DFT results

We ran PBE on indium aluminum oxide (InAlO<sub>3</sub>) (space group P6<sub>3</sub>/mmc) (at a pressure of 4.5 GPa) and found that its hole mass (harmonic mean over directions) is 1.472 m_e.

We ran LDA on vanadyl trifluoride (space group P2<sub>1</sub>/c) (ε<sub>biax</sub> = -1.5% in the (010) plane) and found that its hole mass (harmonic mean over directions) is 5.958 m_e.

When yttrium orthotantalate (space group P-4m2) is calculated with LDA, the hole mass (harmonic mean over directions) is 1.309 m_e.

When cadmium zinc selenide (CdZnSe<sub>2</sub>) (space group P3m1) (uniaxially strained by +1.5% along [0001]) is calculated with PBE+D3(BJ), the hole mass (harmonic mean over directions) is 0.198 m_e, the energy relative to the unstrained cell is 1.371 meV/atom and the uniaxial stress, positive in tension is 1.058 GPa.

When SnSiO<sub>4</sub> (space group P6<sub>3</sub>) is calculated with LDA+U, the hole mass (harmonic mean over directions) is 2.683 m_e.

When tausonite (strontium titanium oxide) (ε<sub>biax</sub> = -4.5% in the (111) plane) is calculated with r2SCAN, the hole mass (harmonic mean over directions) is 1.132 m_e, the energy relative to the unstrained cell is 64.59 meV/atom and the mean in-plane stress, positive in tension is -20.41 GPa.

When Ga<sub>4</sub>PAs<sub>3</sub> (space group Amm2) is calculated with LDA, the hole mass (harmonic mean over directions) is 0.102 m_e.

When Mg<sub>2</sub>GeSiO<sub>6</sub> (space group Cc) is calculated with PBE, the hole mass (harmonic mean over directions) is 4.075 m_e.

We ran PBE on P-gold monobromide and found that its hole mass (harmonic mean over directions) is 0.688 m_e.

We ran revPBE on MoWS<sub>2</sub>Se<sub>2</sub> (space group Pm) (-4.5% biaxial strain in (001), no Poisson relaxation) and found that its hole mass (harmonic mean over directions) is 0.935 m_e.

When titanium tungsten oxide (TiWO<sub>5</sub>) (space group I4mm) is calculated with PBEsol (remark: doubtful), the hole mass (harmonic mean over directions) is 1.412 m_e.

When ZrTi3O8 (space group P2) (+0.8% uniaxial strain along [001]) is calculated with SCAN, the hole mass (harmonic mean over directions) is 2.178 m_e.

We ran rSCAN on Al4P3As (space group Amm2) (-1.2% uniaxial strain along [010]) and found that its hole mass (harmonic mean over directions) is 0.353 m_e, its energy relative to the unstrained cell is 1.288 meV/atom and its uniaxial stress, positive in tension is -1.628 GPa.

We ran PBEsol on potassium silver chromium oxide (K<sub>3</sub>AgCr<sub>2</sub>O<sub>8</sub>) (space group P-3m1) (in the K<sub>3</sub>NaCr<sub>2</sub>O<sub>8</sub> lattice) (remark: doubtful) and found that its hole mass (harmonic mean over directions) is 5.359 m_e.

We ran revTPSS on yttrium scandium indium nitride (YSc<sub>2</sub>In<sub>3</sub>N<sub>6</sub>) (space group C2/m) (remark: doubtful) and found that its hole mass (harmonic mean over directions) is 0.654 m_e.

When Li<sub>2</sub>SbNbO<sub>6</sub> (space group R-3) is calculated with PBE+U, the hole mass (harmonic mean over directions) is 2.148 m_e.